First-principles data

[r2SCAN+rVV10] CO adsorbed on fluorinated hexagonal La2O3(0001), with 15.0 F per nm², coverage 0.83 per nm², intact (remark: one of several forms of this termination; the surface is metastable, as it has a lower form): shortest bond length between an C atom of the adsorbate and an La atom of the surface = 2.96 Å, largest change in d(C–O) from the free to the adsorbed molecule = -0.004 Å